{"formula": "orthorhombic TaIr2Au", "sg": "No. 71", "xc": "GGA-PBEsol", "atomic volume [A^3/atom]": 15.4}
{"formula": "NbCo2Cu", "sg": "Fm-3m", "xc": "r²SCAN", "atomic volume [A^3/atom]": 12.2}
{"formula": "tetragonal ordered GaP0.5As0.25Sb0.25", "sg": "No. 115", "xc": "r²SCAN", "crystallographic density D_x [g/cc]": 4.885, "mean NN distance [Å]": 2.430, "cell parameter a [Å]": 4.013, "cell length c [Å]": 11.35, "mean Ga-site bond distance (CN = 4) [Å]": 2.459}
{"formula": "cubic Ti3Pt", "sg": "No. 223", "xc": "GGA-PBEsol", "enthalpy of formation [eV per atom]": -0.68}
{"formula": "tetragonal RbLi2TeF", "sg": "No. 123", "xc": "SevenNet-0 (machine-learned potential)", "minimum optical phonon frequency ω_min at the Γ point (imaginary modes negative) [cm^-1]": -170.6}
{"formula": "tetragonal CdZn2WAs4", "sg": "No. 121", "case": "keeping the MgZn2WAs4 lattice", "xc": "LDA", "electronic density of states near the Fermi level (within about 0.2 eV) [states/eV per atom]": 0.216}
{"formula": "monoclinic ordered K0.5Na0.5TlI2", "sg": "No. 10", "case": "+1.5% uniaxial deformation along [100]", "xc": "GGA-PBEsol", "computed smallest valence-to-conduction band gap at the same k-point [eV]": 2.599}
{"formula": "Bi2Te3-type In2Te3", "case": "+4.5% uniaxial deformation along [11-20]", "xc": "r2SCAN+D3(BJ)", "electronic density of states near the Fermi level (within about 0.2 eV) [states/eV per atom]": 0.239, "elastic strain energy [meV per atom]": 10.47, "axial stress under uniaxial loading (tensile positive) [GPa]": 2.262}
{"formula": "cubic Y6LuScO2", "sg": "No. 225", "xc": "GGA-PBEsol", "atomic volume [A^3/atom]": 22.4}
{"formula": "monoclinic BiSO3F", "sg": "No. 11", "xc": "SevenNet-l3i5 (machine-learned potential)", "enthalpy of formation [eV per atom]": -1.51}
{"formula": "tetragonal Ga2Al4P3Sb3", "sg": "No. 115", "xc": "HSE", "computed E_g [eV]": 1.15}
{"formula": "β-TaNO", "case": "+1.6% biaxial strain in (010), no Poisson relaxation", "xc": "r2SCAN+D3(BJ)-ATM+SOC", "elastic strain energy [meV per atom]": 10.81, "mean in-plane stress σ_∥ (positive = tensile) [GPa]": 9.862}
{"formula": "orthorhombic ordered Mg0.5Zn0.5ThN2", "sg": "No. 25", "xc": "GGA-PBEsol", "enthalpy of formation [eV per atom]": -1.12}
{"formula": "ZrGa2", "sg": "P6/mmm", "case": "+3% shear strain between [0001] and [11-20]", "xc": "r2SCAN+SOC", "computed E_g [eV]": 0.00}
{"formula": "AlGa3SbAs3", "sg": "Pm", "xc": "HSE", "enthalpy of formation [eV per atom]": -0.42}
{"formula": "AlB2-type YB2", "xc": "r²SCAN", "electronic density of states near the Fermi level (within about 0.4 eV) [states/eV per atom]": 0.296, "directionally averaged bare plasma frequency [eV]": 5.219, "in-plane Drude plasma frequency [eV]": 5.406, "ħω_p,c [eV]": 4.821, "orientation-averaged ρλ product [10⁻¹⁶ Ω m²]": 12.19, "ρλ perpendicular to the c-axis [10⁻¹⁶ Ω m²]": 11.16}
{"formula": "Hf4AgZnN2", "sg": "P-6m2", "xc": "r2SCAN+SOC", "remark": "doubtful: it includes the strain energy of another functional's geometry", "enthalpy of formation [eV per atom]": -0.98}
{"formula": "tetragonal ordered Hf0.5Zr0.5CoAs", "sg": "No. 115", "xc": "BEEF-vdW", "remark": "doubtful", "conduction-band effective mass [m₀]": 0.52}
{"formula": "tetragonal BaCrNiAs2", "sg": "No. 119", "case": "ε_biax = +2.4% in the (100) plane", "xc": "r2SCAN+rVV10", "remark": "doubtful", "net magnetization [μB per atom]": 0.40}
{"formula": "tetragonal NaCuC2", "sg": "No. 123", "xc": "r²SCAN", "computed smallest valence-to-conduction band gap at the same k-point [eV]": 1.137}
{"formula": "orthorhombic BaScAgTeSe2", "sg": "No. 36", "xc": "r²SCAN", "atomic volume [A^3/atom]": 27.5}
{"formula": "trigonal Sc3In2GaN6", "sg": "No. 156", "case": "[1-100], [0001] shear strain component = +3.38%", "xc": "vdW-DF-C09", "computed smallest valence-to-conduction band gap at the same k-point [eV]": 1.302}
{"formula": "trigonal GaInAsBi", "sg": "No. 156", "xc": "LAK", "remark": "doubtful: it includes the strain energy of another functional's geometry", "enthalpy of formation [eV per atom]": -0.20}
{"formula": "monoclinic Hg2Ag3", "sg": "No. 12", "xc": "r²SCAN", "atomic volume [A^3/atom]": 19.1}